First-principles data

Within r²SCAN+rVV10, the reaction HfCl4 → HfCl3* + Cl* at a full inhibitor layer of phenylphosphonic acid (bound by PhPO3H2 + OH* → PC6H5O3* + H* + H2O; 3.3 per nm²), less one molecule per cell, on amorphous HfO2 with 6.7×10¹⁴ OH/cm² (1.19 nm² surface unit cell) (remark: one patch of a glass that a learned potential made) is found to have a Bader partial charge on the reacting O atom in the transition-state structure of -1.30 e and a Bader partial charge on the reacting Cl atom in the transition-state structure of -0.66 e.